First-principles data

According to DD-r2SCANH, SrN3I (#11) has a theoretical minimum vertical band gap of 5.260 eV.